First-principles data

crystal & symmetry & system & theory & remark & static relative permittivity \\
\hline
InAlB2N4 & Pm & - & GGA-PBE & doubtful & 11.5 \\
ordered Sn0.5Si0.5O2 & No. 65 & sheared by +6.75% between the [001] and [010] axes & r²SCAN & - & 13.3 \\
Al3BP4 & No. 215 & - & GGA-PBE & - & 11.1 \\
ordered AlAs0.5P0.5 & No. 115 & +3% axial strain in the [001] direction & DFT-LDA & - & 11.1 \\
NaSnP & No. 186 & (10-10) biaxial strain, ε = +1% & GGA-PBE & doubtful & 16.5 \\
ordered Si2.25Ge0.75N4 & No. 1 & - & r²SCAN & - & 8.0 \\
NaMgAs & No. 129 & -1% axial strain in the [100] direction & r²SCAN & - & 15.4 \\
Li2CdSiS4 & No. 82 & - & GGA-PBE & - & 7.9 \\